Calculations on slip by 1/2[1-10] on (110) in TaC in Fm-3m (under 3% tensile strain along the plane's normal, counting the work against that constant stress) with RPBE on r2SCAN geometries (remark: not checked against measurements) yield an unstable SFE with out-of-plane relaxation only of 801 mJ/m².